Simulation summary

- Cr-substituted polar orthorhombic Hf0.5Zr0.5O2 with Cr on 12.5% of cation sites and 3.12% of the O sites vacant to compensate it, stress-free, one quasi-random Hf14Zr14Cr4O62 cell: r²SCAN+rVV10 CN_eff(O) 3.3, average bond length of O 2.110 Å
- Be-doped monoclinic Hf0.5Zr0.5O2 (P21/c) with Be on 9.38% of cation sites and charge-compensating vacancies on 4.69% of O sites, stress-free, one quasi-random Zr15Hf14Be3O61 cell: r²SCAN+rVV10 CN_eff(O) 3.0, average bond length of O 2.044 Å
- Ga-substituted polar orthorhombic Hf0.5Zr0.5O2 with Ga on 6.25% of cation sites and 1.56% of the O sites vacant to compensate it, (001) film at -3% biaxial strain, one quasi-random Hf15Zr15Ga2O63 cell: r²SCAN+rVV10 CN_eff(O) 3.4, average bond length of O 2.101 Å
- antipolar Pbca phase of ZrO2 with Y and Ta substituted on 6.25% and 6.25% of the cation sites, respectively, clamped to the polar phase's (001) plane at -2% biaxial strain, in its own lowest orientation, one quasi-random Zr28Y2Ta2O64 cell: r²SCAN+rVV10 CN_eff(O) 3.4, average bond length of O 2.143 Å